Formula  System  Functional  Remark  pre-reactive complex energy relative to the separated reactants (free molecule and empty glass) [eV]
amorphous SiO₂ with one OH group per six Si atoms (Si₃₆O₇₅H₆ model)  reaction Si-OH + CH3OH → Si-OCH3 + H2O of one molecule with one Si-OH bond, for a single site chosen for its low-energy transition state, bond length 1.61 Å, the Si under attack bound to 4 O and the departing O to 1 H and 1 Si at 121° to that bond  rev-vdW-DF2 on r2SCAN+rVV10 geometries  not checked against measurements; the glass is a bond-switching model; includes a lasting rearrangement of the glass  -0.49
porous OSG (SiCOH) network of composition Si₂₇C₁₈O₄₅H₅₄ with three Si atoms for every two methyl groups  reaction Si-O + H2S → Si-SH + H-O of one molecule with one Si-O bond, site selected as typical, Si–O distance 1.61 Å, first shell of 4 O for the attacked Si and 2 Si for the leaving O, Si–O–Si = 149°  rev-vdW-DF2 on r2SCAN+rVV10 geometries  not checked against measurements; the glass is a bond-switching model  -0.41
a-SiCN:H with 21 at.% H (modeled as Si₄₆N₃₂C₂₆H₂₈)  reaction Si-C + H2 → Si-H + H-C of one molecule with one Si-C bond, for cleavage of one typical Si–C bond of length 1.96 Å, Si center bound to 3 N and 1 C, departing C bound to 4 Si, angles at C of 111°, 122° and 127° to the bond  rev-vdW-DF2 on r2SCAN+rVV10 geometries  not checked against measurements; the glass is a bond-switching model; this glass's gap and easiest reactions may be those of defects  0.15
amorphous Nb₂O₅ network  reaction Nb-O + H2S → Nb-SH + H-O of one molecule with one Nb-O bond, breaking one 2.01 Å bond, chosen for its low saddle-point energy, between an attacked Nb with 5 O ligands and a leaving O linking 2 Nb at an angle of 151°  r2SCAN on r2SCAN+rVV10 geometries  not checked against measurements; a learned potential made the glass; other bonds change too; the search is unsure in glasses with a metal  0.11
a-SiC:H (42 at.% H, Si₄₀C₄₄H₆₀)  reaction Si-C + CH3OH → Si-OCH3 + H-C of one molecule with one Si-C bond, bond length 1.91 Å, one bond selected for a low transition-state energy, attacked Si (CN: 1 H, 3 C), leaving C (CN: 1 H, 3 Si) at 101°, 103° and 131° to the Si–C bond  r2SCAN+rVV10  not checked against measurements; the glass is a bond-switching model  0.23
hydrogenated amorphous carbon with 36 atomic percent hydrogen (simulated as C₉₆H₅₄)  reaction C=C + HCl → C(Cl)-CH of one molecule with one C=C bond, at one 1.37 Å bond picked for a low product, with the attacked C bonded to 1 H and 2 C, and the double bond's other C to 3 C at angles of 108° and 127° to the bond  r2SCAN+rVV10  not checked against measurements; the glass is a bond-switching model; other bonds change too; the molecule is no longer intact at the start  -1.20
amorphous Hf₂Si₂O₅N₂ network  reaction Hf-O + H2 → Hf-H + H-O of one molecule with one Hf-O bond, at one 1.96 Å bond picked for a low transition state, with the attacked Hf bonded to 4 O and 2 N, and the leaving O to 1 Si and 1 Hf at an angle of 131° to the bond  r2SCAN on r2SCAN+rVV10 geometries  not checked against measurements; a learned potential made the glass; the search is unsure in glasses with a metal  0.36
amorphous GeS2  reaction S-S + NH3 → S-NH2 + H-S of one molecule with one S-S bond, at one 2.02 Å bond picked as typical, with the attacked S bonded to 1 S and 1 Ge, and the leaving S to 1 S and 1 Ge at an angle of 105° to the bond  rev-vdW-DF2 on r2SCAN+rVV10 geometries  not checked against measurements; a learned potential made the glass  -0.38
amorphous SiOCN with 11% H (modelled as Si40O40N18C10H14)  reaction Si-C + HBr → Si-Br + H-C of one molecule with one Si-C bond, at one 1.98 Å bond picked for a low transition state and for a low product, with the attacked Si bonded to 2 O, 1 N and 1 C, and the leaving C to 2 H and 2 Si at angles of 97°, 109° and 140° to the bond  rev-vdW-DF2 on r2SCAN+rVV10 geometries  not checked against measurements; the glass is a bond-switching model  -0.61
amorphous ZnSnO₃ network  reaction Zn-O + H2O → Zn-OH + H-O of one molecule with one Zn-O bond, for cleavage of an individual 2 Å Zn–O bond chosen for a low-lying transition state, target Zn bearing 4 O, departing O shared by 2 Zn and 1 Sn at 97° and 125° to that bond  r2SCAN+rVV10  not checked against measurements; a learned potential made the glass; other bonds change too; the search is unsure in glasses with a metal; includes a lasting rearrangement of the glass  -0.38
amorphous Zr₂Al₂O₇ network  reaction Al-O + H2 → Al-H + H-O of one molecule with one Al-O bond, scission of one typical 1.83 Å bond, first shell of attacked Al: 5 O, of departing O: 2 Al + 1 Zr, O-centered angles involving this bond 105° and 152°  rev-vdW-DF2 on r2SCAN+rVV10 geometries  not checked against measurements; a learned potential made the glass; the search is unsure in glasses with a metal  0.64
amorphous SrTiO3  reaction Sr-O + NH3 → Sr-NH2 + H-O of one molecule with one Sr-O bond, at one 2.61 Å bond picked for a low product, with the attacked Sr bonded to 8 O, and the leaving O to 1 Ti and 3 Sr at angles of 87°, 104° and 159° to the bond  PBE0-D3(BJ) on r2SCAN+rVV10 geometries  not checked against measurements; a learned potential made the glass; other bonds change too; the search is unsure in glasses with a metal  0.05
amorphous HfAl₂O₅ network  reaction Hf-O + H2 → Hf-H + H-O of one molecule with one Hf-O bond, for one 2.09 Å bond chosen for a low-energy transition state, attacked Hf bonded to 6 O, leaving O bonded to 2 Al and 1 Hf at 99° and 111° to that bond  r2SCAN on r2SCAN+rVV10 geometries  not checked against measurements; a learned potential made the glass; the search is unsure in glasses with a metal  0.88
amorphous As2Se3  reaction As-Se + NH3 → As-NH2 + H-Se of one molecule with one As-Se bond, at one 2.41 Å bond picked as typical, with the attacked As bonded to 3 Se, and the leaving Se to 2 As at an angle of 94° to the bond  rev-vdW-DF2 on r2SCAN+rVV10 geometries  not checked against measurements; a learned potential made the glass; other bonds change too  -0.40
amorphous Si₂N₂O network  reaction Si-O + CH3OH → Si-OCH3 + H-O of one molecule with one Si-O bond, one 1.63 Å bond screened for low saddle-point and product energies, nearest neighbours 3 O plus 1 N for the attacked Si and 2 Si for the leaving O, whose bond angle is 120°  rev-vdW-DF2 on r2SCAN+rVV10 geometries  not checked against measurements; a learned potential made the glass  -0.51
amorphous SiOₓ with x = 1.75 (modelled as Si40O70)  reaction Si-O + H2 → Si-H + H-O of one molecule with one Si-O bond, at one 1.65 Å bond picked for a low transition state, with the attacked Si bonded to 3 O and 1 Si, and the leaving O to 2 Si at an angle of 135° to the bond  r2SCAN+rVV10  not checked against measurements; the glass is a bond-switching model  -0.12
SiOₓ glass (x = 1.5, simulated as Si₄₄O₆₆)  reaction Si-O + NH3 → Si-NH2 + H-O of one molecule with one Si-O bond, attack on Si bonded to 3 O and 1 Si at one representative 1.62 Å bond, leaving O bonded to 2 Si, 150° bond angle at that O  rev-vdW-DF2 on r2SCAN+rVV10 geometries  not checked against measurements; the glass is a bond-switching model  -0.45
SiN:H (Si-rich, amorphous, H content 13 at.%, model Si₅₂N₅₆H₁₆)  reaction Si-Si + H2 → Si-H + H-Si of one molecule with one Si-Si bond, one bond of length 2.37 Å picked for a low product, attacked Si linked to 3 N and 1 Si, leaving Si linked to 3 N and 1 Si making 98°, 98° and 117° with the bond  r2SCAN on r2SCAN+rVV10 geometries  not checked against measurements; the glass is a bond-switching model  0.05
BPSG (Si₂₈B₆P₄O₇₅ model, Si:B:P = 14:3:2)  reaction P-O + H2S → P-SH + H-O of one molecule with one P-O bond, at a representative 1.57 Å P–O bond, attacked P coordinated by 4 O, leaving O by 1 P and 1 Si, P–O–Si angle 123°  r2SCAN on r2SCAN+rVV10 geometries  not checked against measurements; the glass is a bond-switching model  0.00
reduced-density amorphous SiO₂  reaction Si-O + H2 → Si-H + H-O of one molecule with one Si-O bond, site selected as typical, Si–O distance 1.62 Å, first shell of 4 O for the attacked Si and 2 Si for the leaving O, Si–O–Si = 129°  r2SCAN+rVV10  not checked against measurements; the glass is a bond-switching model  -0.10
CH₂-bridged OSG (SiCOH) with CH₂ at 25% of the bridging sites (modeled as Si₃₂C₁₆O₄₈H₃₂)  reaction Si-O + H2S → Si-SH + H-O of one molecule with one Si-O bond, scission of one 1.62 Å bond chosen for its low-energy product, with 4 O around the attacked silicon and 2 Si subtending 131° at the leaving oxygen  r2SCAN on r2SCAN+rVV10 geometries  not checked against measurements; the glass is a bond-switching model  -0.14
hydrogenated amorphous silicon, with 10% H (modelled as H12Si108)  reaction Si-Si + H2S → Si-SH + H-Si of one molecule with one Si-Si bond, at one 2.29 Å bond picked as typical, with the attacked Si bonded to 1 H and 3 Si, and the leaving Si to 4 Si at angles of 103°, 113° and 123° to the bond  r2SCAN on r2SCAN+rVV10 geometries  not checked against measurements; a learned potential made the glass; some cells of the glass have a lower form  0.62
amorphous LaAlO₃ network  reaction Al-O + H2O → Al-OH + H-O of one molecule with one Al-O bond, scission of one typical 1.78 Å bond, first shell of attacked Al: 4 O, of departing O: 2 Al + 1 La, O-centered angles involving this bond 114° and 122°  PBE0-D3(BJ) on r2SCAN+rVV10 geometries  not checked against measurements; a learned potential made the glass; other bonds change too; the search is unsure in glasses with a metal  -0.41
amorphous ZrO₂ network  reaction Zr-O + HBr → Zr-Br + H-O of one molecule with one Zr-O bond, breaking one 1.96 Å bond, chosen for its low saddle-point energy, between an attacked Zr with 6 O ligands and a leaving O linking 2 Zr at an angle of 146°  r2SCAN+rVV10  not checked against measurements; a learned potential made the glass; other bonds change too; the search is unsure in glasses with a metal  1.17